{"compound": "B for Si in plane 5 (site 1, with 4 Si as neighbours) at a contact of amorphous Ti0.50Si0.50 on Si, sample 10", "method": "HSE06+SOC", "segregation energy relative to the bulk [eV]": -0.657, "electron Schottky barrier shift ΔφBn [eV]": 1.28}
{"compound": "substitutional As on Si site 1 (3 Ti and 3 Si neighbors) in layer 1 of the a-Ti0.50Si0.50/Si interface (sample 11)", "method": "PET-MAD (a learned potential, unrelaxed)", "segregation energy relative to the bulk [eV]": -0.371}
{"compound": "selenium impurity occupying silicon site 4 in plane 3, surrounded by 4 Si, at an amorphous Ti0.50Si0.50 contact on silicon (sample 14)", "method": "r2SCAN (VASP, relaxed)", "segregation energy relative to the bulk [eV]": -1.69, "electron Schottky barrier shift ΔφBn [eV]": -0.338, "volume expansion caused by the dopant [Å³]": 8.05}
{"compound": "phosphorus impurity occupying silicon site 1 in plane 3, surrounded by 4 Si, at an amorphous Ti0.33Si0.67 contact on silicon (sample 3)", "method": "PET-MAD (a learned potential, unrelaxed)", "segregation energy relative to the bulk [eV]": -0.149}